Compound  Symmetry  Theory  Remark  Result
cubic Cu4AlSn intermetallic  F-43m  r²SCAN  -  density ρ 7.952 g cm⁻³; average nearest-neighbor distance ⟨d_NN⟩ 2.586 Å; unit cell dimension a 6.938 Å; average distance from the Al site to its 16 nearest neighbors 2.907 Å
monoclinic Ca2Mn2Ge2C  C2/m  r²SCAN  doubtful: the run may have ended in a false, metastable or unconverged electronic or spin state  density ρ 4.664 g cm⁻³; average nearest-neighbor distance ⟨d_NN⟩ 2.253 Å; unit cell dimension a 10.88 Å; unit-cell parameter b 4.037 Å; lattice constant c 7.126 Å; conventional-cell β 127.8 degrees
PtTeSe  P3m1  r²SCAN  -  density ρ 9.354 g cm⁻³; average nearest-neighbor distance ⟨d_NN⟩ 2.608 Å; unit cell dimension a 3.905 Å; lattice constant c 5.399 Å; average distance from the Pt site to its 6 nearest neighbors 2.619 Å
orthorhombic ordered LaTa1.5Nb0.5Ir2  C222  r²SCAN  -  density ρ 13.14 g cm⁻³; average nearest-neighbor distance ⟨d_NN⟩ 2.752 Å; unit cell dimension a 6.319 Å; unit-cell parameter b 10.66 Å; lattice constant c 6.315 Å; average distance between Ta and its 4 nearest neighbours 2.582 Å